DFT results

At the r2SCAN+rVV10 level, a t-HfO2 (112) slab in vacuum (P42/nmc, 8 cation layers) (indexed with a = 3.6 Å, b = 3.6 Å, c = 5.2 Å, coverage of 3 HCl per 36 Å² on each surface) (remark: not checked against measurements; it may have no barrier to the lower form; only metastable) shows a magnitude of the cation off-centring relative to the anions, parallel to the surface, at the centre of the film of 0.072 angstrom and a magnitude of the out-of-plane cation off-centering relative to the anions at the slab center of 0.013 angstrom.